DFT results

- intermetallic CoBe₂ [Cmmm, No. 65], compare: elements: LDA volume V calculated within the local density approximation (LDA) 7.98 A^3/atom, energy of formation ΔE_f (DFT-LDA) -0.310 eV per atom, highest LDA on-site magnetic moment 0.00 μB
- Hg3CdIn3Ga3Sn4P14 [C2]: r²SCAN+rVV10 shear modulus of elasticity 37 GPa, Young's modulus (Y) 94 GPa
- iridium germanide Ir₅Ge₃ [R3̄m, No. 166], (011̄5) surface: r2SCAN work function φ 4.90 eV
- CaGaO₆SrTa [Pc, No. 7]: HSE06 calculated direct gap E_g^dir 6.04 eV, calculated SOC-corrected band gap 5.90 eV
- intermetallic ScTi₂Mo₂Ru₂ [R3̄m, No. 166]: r2SCAN magnetic moment 0.00 μ_B/atom
- aluminum oxide Al₂O₃ [R3̄, No. 148]: HSE06 calculated energy band gap 7.32 eV; vs expt.: Al2O3 (α, R-3c): band gap = 8.8 eV (300 K)
- GeI2 [P63/m], (21-30) surface: r²SCAN+rVV10 E_surf 0.16 J/m²
- Sr2Ho3Ir4Ge10 [P4/mbm]: r2SCAN shear modulus of elasticity 59 GPa, Young's modulus (Y) 150 GPa
- F₁₂H₁₂N₃NaSn₄ [P1, No. 1]: r2SCAN K_0 14 GPa
- calcium copper palladium oxide Ca₃Cu₁₂PdO₁₆ [Fmm2, No. 42]: HSE06 site magnetic moment (max.) 0.68 μB, net magnetization 0.00 T, energetic preference for ferromagnetism over the lowest-lying alternative ordering -41 meV per magnetic atom
- FeCo4Pt4 [C2/m]: r2SCAN magnetic moment 1.36 μ_B/atom
- Al₂BeMgN₆Si₂ [P1, No. 1]: r²SCAN0 heat of formation -1.47 eV per atom
- potassium copper selenide KCu₄Se₃ [P4/mmm, No. 123], (103) surface: r2SCAN (remark: perhaps lowered by a distortion) E_surf 0.26 J/m²
- strontium lutetium niobium oxide Sr₂LuNbO₆ [P2₁/c, No. 14], (001) surface: r2SCAN E_surf 1.21 J/m²
- F₂₄P₈PtRu(112) surface [C2, No. 5]: r²SCAN+rVV10 (remark: perhaps lowered by a distortion) E_surf 0.09 J/m²
- cesium zirconium telluride CsZr₃Te₂ [P4/nmm, No. 129]: rev-vdW-DF2 V/N 37.2 A^3/atom